Simulation summary

[PBEsol on HSE06 geometries] ZB GaAs, interstitial carbon atom, charge 0, spin 1, about Cs symmetry, nucleus: As with 4 Ga at 2.43 to 2.45 Å, 3.48 Å from the atom with the most spin, mean of 4 alike (remark: the isotropic part lacks core polarization; in a test radical the isotropic part was over 25% off the all-electron value): isotropic part of the ⁷⁵As hyperfine interaction = 34.7 MHz, ⁷⁵As anisotropic hyperfine constant b (A∥ = a + 2b) = 5.51 MHz
[HSE06] amorphous In-Ga-O with In:Ga = 3:1, O vacancy (charge +1; the missing O was bonded to 4 In; nearest metals In at 2.0 Å, In at 2.2 Å, In at 2.3 Å, In at 3.0 Å and Ga at 3.2 Å) (remark: not checked against measurements; a learned potential made the glass; it may ionize in a larger cell): energy above the average of the two neighbouring charge states (positive values indicate a form that is never stable) = 0.17 eV
[r2SCAN] NiAl (space group Pm-3m, #221), interstitial phosphorus atom (remark: not checked against measurements; may not be converged with the cell's size; may depend on the cell's size): ΔE_f relative to the most stable P site (Ni-rich limit set by E_f = 0 for a native defect) = 4.33 eV, ΔE_f relative to the most stable P site (Al-rich limit set by E_f = 0 for a native defect) = 3.30 eV, defect formation energy relative to the lowest-energy P site, with chemical potentials halfway between their extremes = 3.81 eV
[DD-r2SCAN] CuAu-I ordered In0.5Ga0.5As, pair made of an indium vacancy and an interstitial hydrogen atom, ordered phase of the alloy, minimum-energy defect configuration at each q (remark: not checked against measurements): lowest eigenvalue of the elastic dipole tensor in charge state -1, with the Fermi level at the VBM (positive for lattice expansion) = -13.2 eV, P_2 (principal elastic dipole components ordered P_1 ≤ P_2 ≤ P_3, positive = expansive), q = -1, E_F = E_VBM = -7.1 eV, largest elastic dipole eigenvalue at charge -1, Fermi energy at the valence-band maximum (positive if the lattice expands) = -1.9 eV
[ωB97M-V//r2SCAN+rVV10] HNMe2 adsorbed on hydroxylated bixbyite In2O3(111), with 3.4 bridging OH per nm², undissociated, 0.56 molecules/nm² (remark: not checked against measurements): binding energy to the surface (negative if bound) = -1.36 eV
[ωB97M-V//r2SCAN+rVV10] PH3/GaN(10-10), clean surface, undissociated, 1.01 molecules/nm² (remark: not checked against measurements): binding energy to the surface (negative if bound) = -0.98 eV
[r2SCAN-D4/SMD//B3LYP-D4] aqueous cleavage of the Hf-O bond of HfF3-OSi(OH)3 (a cluster model of a silicate of Hf) by acid hydrolysis with H3O⁺, 3 more waters included explicitly, 1 mol dm⁻³ etchant, proceeds by hydrolysis (remark: this method missed its lab check; the change with temperature is unreliable; the metal has fewer neighbors than in many solids, so may react far more easily than its film; the metal may hold too few waters; ωB97M-V's barriers on metals are below measured ones; forms with a further bridge, which can be much lower, were left out): decadic logarithm of the Eyring–Polanyi rate per bond in s⁻¹ at 80 °C with etchant at 1 mol dm⁻³ = 8.0, decadic logarithm of the Eyring–Polanyi rate per bond in s⁻¹ at 160 °C with etchant at 1 mol dm⁻³ = 8.8
[transition-state theory on HSE06-D3(BJ)//r2SCAN+rVV10 with a CCSD(T) cluster correction] amorphous SiO2 with a surface F coverage of 4.1 nm⁻², etch step (*O)2SiF2 + CF4(g) → (*O)SiF3 + *OCF3 (CF4 breaking the Si-O back bond), Si center, neighbors before reaction F (1.56 Å), F (1.58 Å), O (1.60 Å) and O (1.61 Å), scission of the 1.61 Å bond, 1.45 nm² cell (remark: r2SCAN+rVV10 missed its lab check on barriers; one patch of a glass that a learned potential made; one site of one small amorphous model; the surface is metastable, as it has a lower form): log₁₀ of the barrier-crossing rate (s⁻¹ per free site) from the gas phase at 25 °C and 1 Torr = -55.4, log₁₀ of the barrier-crossing rate (s⁻¹ per free site) from the gas phase at 250 °C and 1 Torr = -30.7, log₁₀ of the barrier-crossing rate (s⁻¹ per free site) from the gas phase at 600 °C and 1 Torr = -17.4, log₁₀[k(25 °C)/s⁻¹] for reaction from the adsorbed complex = -48.3, log₁₀[k(250 °C)/s⁻¹] for reaction from the adsorbed complex = -22.6
[rev-vdW-DF2] HNMe2 adsorbed on TiN(111), with a full layer of O in the places of the next N, and H on one O in three, coverage 1.08 per nm², intact (remark: an idealized termination; at best metastable, as a reacted form is lower in r2SCAN+rVV10): shortest N-H bond length between adsorbate and surface = 1.32 angstrom
[r2SCAN+rVV10] N2 adsorbed on hydroxylated monoclinic HfO2(-111), with 2.3 terminal OH, 2.3 bridging OH and 2.3 H2O per nm², coverage 0.76 per nm², intact (remark: not checked against measurements): binding energy to the surface (negative if bound) = -0.30 eV
[vdW-DF2] SiH3Cl adsorbed on bare Ru(0001), coverage 0.99 per nm², reacted: split into SiCl (on Ru) and 3 × H (on Ru), 3 Si-H bonds opened (remark: the same calculation in r2SCAN+rVV10 missed its lab check): adsorption energy of the reacted state relative to the gas-phase molecule (negative if exothermic) = -2.00 eV
[optB88-vdW//rev-vdW-DF2] (CH3)3CN adlayer on Si-terminated Mo5Si3(110), A = 1.68 nm² (remark: not checked against measurements; at best metastable in rev-vdW-DF2; a forced packing, past saturation; may be far too high, as forms that rebuild the surface were set aside): adsorbate formation energy, averaged over all adsorbates at 6.0/nm², with respect to CH4(g), NH3(g) and H2(g) = 4.12 eV
[LDA] Gd+Ta co-substituted Hf0.5Zr0.5O2 with the tetragonal P42/nmc structure (cation-site fractions: 6.25% Gd, 6.25% Ta), cell and ions relaxed to zero stress, single Hf14Zr14Gd2Ta2O64 SQS cell (remark: the same calculation in r2SCAN+rVV10 missed its lab check; linear only in small fields): mean static k value at fixed strain = 46.5, ε_min^S (static, smallest principal value) = 23.3, intermediate principal static dielectric constant at constant strain = 52.4, greatest principal value of the static relative permittivity tensor at zero strain change = 63.7
[a mean-field microkinetic model on r2SCAN+rVV10//rev-vdW-DF2 (worse than guessing on published processes)] thermal atomic layer deposition of Al3Ti from sequential pulses of Ti(C6H6)2, Al(N(CH3)2)3 and H2 on the Al-terminated Al3Ti(110) surface, doses: 10 Pa for 2 s then 100 Pa for 10 s then 100 Pa for 10 s, with 5 s purges (remark: this model missed its lab check; the model has no sink for the precursor's carbon, so any that stays limits growth; saturation is unsure, as dense layers rebuild the surface; the cycles deposit an excess of the co-reactant's metal, with solid AlN favoured; not yet steady): net growth per cycle (GPC) of Al at 300 °C = 1.6 atoms/nm², net growth per cycle (GPC) of Ti at 300 °C = 0.00 atoms/nm²
[scalar-relativistic MP2] single gas-phase pair of neutral Cr and Cs atoms, lowest-energy state found, with respect to the isolated atoms (remark: not checked against measurements): two-body interaction energy at 0.4 Å separation = 3936.5 eV, two-body interaction energy at 0.45 Å separation = 2839.9 eV, two-body interaction energy at 0.5 Å separation = 2052.2 eV, two-body interaction energy at 0.6 Å separation = 1111.4 eV, two-body interaction energy at 0.7 Å separation = 653.3 eV, two-body interaction energy at 0.8 Å separation = 410.3 eV
[LAK on r2SCAN geometries] amorphous phase of In-Ga-Zn-O with 2:2:1 cation stoichiometry, O atom (bonded to 1 In, 1 Ga and 2 Zn at 1.88 to 2.24 Å), quenched structure 5, no defects (remark: such values missed their lab check; a learned potential made the glass): ¹⁷O quadrupolar coupling constant C_Q = 3.98 MHz
[scalar-relativistic Hartree-Fock] single gas-phase pair of neutral Na and P atoms, lowest state found, classical two-body scattering using the repulsive portion of V(R), COM collision energy (remark: not checked against measurements): MTCS at 100 eV = 2.43 Å², MTCS at 300 eV = 1.35 Å², MTCS at 1000 eV = 0.595 Å², MTCS at 3000 eV = 0.234 Å²
[r2SCAN+rVV10] polar orthorhombic (Pca21) HfO2 with La on 6.25% of the cation sites and Ta on 6.25% of the cation sites, cell and ions relaxed to zero stress, single Hf28La2Ta2O64 SQS cell: average effective coordination number of La = 6.8, mean bond length around La = 2.365 angstrom, average effective coordination number of Hf = 6.7, mean bond length around Hf = 2.134 angstrom, average effective coordination number of Ta = 6.5, mean bond length around Ta = 2.045 angstrom
[scalar-relativistic Hartree-Fock] single gas-phase pair of neutral Rh and Te atoms, lowest-energy state found, with respect to the isolated atoms (remark: not checked against measurements): two-body interaction energy at 1.4 Å separation = 48.37 eV, two-body interaction energy at 1.5 Å separation = 31.28 eV, two-body interaction energy at 1.6 Å separation = 20.22 eV, two-body interaction energy at 1.8 Å separation = 7.944 eV, two-body interaction energy at 2 Å separation = 2.603 eV, two-body interaction energy at 2.2 Å separation = 0.324 eV
[r2SCAN with spin–orbit coupling + Boltzmann transport with a constant mean free path] Zr7As4 (space group C2/m, #12), structure optimized with r2SCAN, axes chosen so that a > c > b (remark: not checked against measurements): orbital MR (B ⊥ I, Bλ = 100 T nm, three-axis average) = 4.1 %, orbital MR (B ⊥ I, Bλ = 1000 T nm, three-axis average) = 92 %, longitudinal orbital MR (three-axis average, field × mean free path = 100 T nm) = 2.3 %, longitudinal orbital MR (three-axis average, field × mean free path = 1000 T nm) = 40 %
[LAK] ZrNi2Si2 (space group I4/mmm, #139) (remark: not checked against measurements): ballistic conductance per unit area across the (001) plane = 0.904 ×10¹⁵ S/m², ballistic conductance per unit area across the (100) plane = 0.694 ×10¹⁵ S/m², ballistic conductance per unit area across the (110) plane = 0.663 ×10¹⁵ S/m², ballistic conductance per unit area across the (101) plane = 0.741 ×10¹⁵ S/m², ballistic conductance per unit area across the (111) plane = 0.675 ×10¹⁵ S/m², ballistic conductance per area, mean over all planes = 0.769 ×10¹⁵ S/m²
[scalar-relativistic r2SCAN] single gas-phase pair of neutral Co and Pb atoms, lowest-energy state found, with respect to the isolated atoms (remark: not checked against measurements): two-body interaction energy at 0.35 Å separation = 7862.7 eV, two-body interaction energy at 0.4 Å separation = 5373.8 eV, two-body interaction energy at 0.45 Å separation = 3801.6 eV, two-body interaction energy at 0.5 Å separation = 2746.8 eV, two-body interaction energy at 0.6 Å separation = 1463.8 eV, two-body interaction energy at 0.7 Å separation = 815.3 eV
[r2SCAN+rVV10] amorphous TiO2 network, reaction Ti-O + H2O → Ti-OH + H-O of one molecule with one Ti-O bond, at the transition state for one representative 1.92 Å Ti–O bond, attacked Ti coordinated by 6 O, leaving O by 3 Ti at 97° and 155° to that bond (remark: a learned potential made the glass; other bonds change too; the attacked bond doesn't fully break; a higher saddle may lie on the way): separation between the Ti under attack and the departing O = 2.45 angstrom, distance between the attacked Ti and the O of the molecule = 2.04 angstrom, separation between the incoming molecule's O and the transferred H = 1.26 angstrom, interatomic distance between the departing O and the migrating H = 1.11 angstrom
[PBEsol] MnP-type ZrTe (space group Pnma, #62), structure optimized with r2SCAN, axes chosen so that a > c > b: ⟨v_F⟩ = 3.31 ×10⁵ m/s